DFT results

Q: What does PBE+U give for V2Bi2Al2O9 (space group Pbam, no. 55)?
A: The max. atomic spin moment m_s is 1.850 μ_B.

Q: What does DFT-PBE give for Zr3Mn2Si3 (space group Amm2, no. 38)?
A: The max. atomic spin moment m_s is 3.110 μ_B.

Task: estimate the DFT (r2SCAN) result for Na3Tl3CoO4 (space group P63mc).
Answer: max. atomic spin moment m_s 2.510 μ_B

Task: estimate the B3LYP result for MgMnOS (space group Cm) (+3.6% uniaxial strain along [100]).
Answer: max. atomic spin moment m_s 4.348 μ_B

Task: estimate the rSCAN result for NaFeSn2O6 (space group C2/c, no. 15) (magnetic ordering: ferromagnetic).
Answer: max. atomic spin moment m_s 4.087 μ_B

Task: estimate the DFT-PBE result for Zr11VO24 (space group Pmm2, no. 25) ((001) in-plane biaxial strain of +3%).
Answer: max. atomic spin moment m_s 0.724 μ_B, E_strain 29.52 meV/atom and mean in-plane stress (negative in compression) 13.09 GPa

Q: What does PBE+U give for NiTi2O5 (space group Cmcm)?
A: The max. atomic spin moment m_s is 1.790 μ_B.

Task: estimate the DFT-PBE result for CaMnAsBi (space group I4/mmm, no. 139) ((001) in-plane biaxial strain of +4.5%).
Answer: max. atomic spin moment m_s 3.629 μ_B, E_strain 31.73 meV/atom and mean in-plane stress (negative in compression) 4.305 GPa

Task: estimate the PBE+U result for Mn5MoO8 (space group C2, no. 5).
Answer: max. atomic spin moment m_s 4.610 μ_B

Task: estimate the DFT-PBE result for Sc4Cr6RuGe6 (space group I4mm, no. 107).
Answer: max. atomic spin moment m_s 2.410 μ_B

Q: What does DFT (r2SCAN) give for Rb2LiCrF6 (space group Fm-3m, no. 225)?
A: The max. atomic spin moment m_s is 2.860 μ_B.

Task: estimate the DFT (r2SCAN) result for FeB4O7 (space group Cmcm, no. 63).
Answer: max. atomic spin moment m_s 3.650 μ_B

Task: estimate the DFT (LDA) result for KCoO2 (space group Cmme, no. 67).
Answer: max. atomic spin moment m_s 2.200 μ_B

Q: What does hybrid DFT (HSE06) give for Cd4Mn2Se3Te3 (space group Pm, no. 6) (-3.6% biaxial (001) strain at constant perpendicular cell length)?
A: The max. atomic spin moment m_s is 4.474 μ_B.

Task: estimate the DFT-PBE result for Co2Ag2AlAs (space group P3m1, no. 156) (+1.5% axial strain in the [0001] direction) (remark: doubtful).
Answer: max. atomic spin moment m_s 0.016 μ_B

Q: What does DFT-PBEsol give for MgCd2MnS4 (space group Pm) (+3.6% shear strain between [100] and [001])?
A: The max. atomic spin moment m_s is 4.236 μ_B, the E_strain is 1.376 meV/atom and the shear stress component is 0.526 GPa.

Task: estimate the DFT-PBE result for CaVIn9 (space group P63/mmc, no. 194).
Answer: max. atomic spin moment m_s 2.130 μ_B

Task: estimate the DFT (r2SCAN) result for Ba4MnO5 (space group I4/m, no. 87).
Answer: max. atomic spin moment m_s 4.540 μ_B

Q: What does PBE+U give for NaScVO4 (space group Pmc21, no. 26)?
A: The max. atomic spin moment m_s is 1.030 μ_B.

Q: What does PBE+U give for Cs2RbMnF7 (space group P4/mbm, no. 127)?
A: The max. atomic spin moment m_s is 2.970 μ_B.

Q: What does SCAN give for MgMnO2 (space group R-3m, no. 166) (remark: not the ground state)?
A: The max. atomic spin moment m_s is 4.523 μ_B.

Q: What does hybrid DFT (HSE06) give for 1T-CrTe2?
A: The max. atomic spin moment m_s is 3.214 μ_B.

Q: What does DFT (r2SCAN) give for Ba2La2Ni4O11 (space group Cmmm, no. 65)?
A: The max. atomic spin moment m_s is 1.100 μ_B.

Q: What does DFT (r2SCAN) give for NiZn2Ta2O8 (space group C2/c, no. 15)?
A: The max. atomic spin moment m_s is 1.700 μ_B.